crystal & space group & system & method & result \\
\hline
Y2AsS & R-3m & - & DFT (r2SCAN) & magnetic moment per atom 0.00 Bohr magnetons per atom \\
Ca$_2$PtAg & P2$_1$/m & - & DFT (r2SCAN) & rms group velocity of electrons at the Fermi energy 6.24 10⁵ m/s; intraband plasma frequency for a-axis polarisation 3.52 eV; unscreened plasma frequency along b 4.40 eV; plasma frequency along the c axis 4.00 eV \\
rock-salt GeSe & Fm-3m & - & r²SCAN+rVV10 & magnetic moment per atom 0.00 Bohr magnetons per atom \\
Ti$_8$C$_5$ & R$\bar{3}$m & - & DFT (r2SCAN) & minimum eigenvalue of the electron-phonon resistivity tensor ρ$_e$-ph at 300 K 40.80 μΩ cm \\
Cu5Ge & R32 & - & DFT (r2SCAN) & λ × mean-squared phonon energy from r2SCAN (SOC correction included, if any) 92 meV²; r2SCAN logarithmically averaged phonon energy ħω_log, with the spin-orbit coupling correction if any 14.2 meV \\
AlCl3 (aluminium chloride) & C2/m & (11-2) facet & r²SCAN+rVV10 & surface energy per unit area 0.10 J/m² \\
ZnV$_4$(PO$_4$)$_6$ & P$\bar{1}$ & - & r²SCAN+U & ρ$_{calc}$ 3.47 g/cm3; energy above the lowest-energy combination of other phases 34 meV atom⁻¹ \\
Mg$_4$ZnSe$_5$ & Cmc2$_1$ & (110) surface plane & DFT (r2SCAN) & surface energy per unit area 0.48 J/m² \\
zinc sulfate (ZnSO$_4$) & Pnma & - & hybrid DFT (HSE06) & theoretical bandgap energy 6.24 eV \\
lithium zinc thiophosphate (LiZnPS$_4$) & I$\bar{4}$ & - & r²SCAN+rVV10 & highest principal lattice thermal conductivity (LTC) at 300 K from an r2SCAN phonon BTE calculation 5.74 W/(m·K) \\
α-MnMoO4-type chromium vanadate & C2/m & - & r²SCAN+U & formation enthalpy -2.35 eV per atom \\
Rb$_2$TaF$_7$ & Pmmn & (101) surface plane & DFT (r2SCAN) & ionization potential (IP) 7.91 eV \\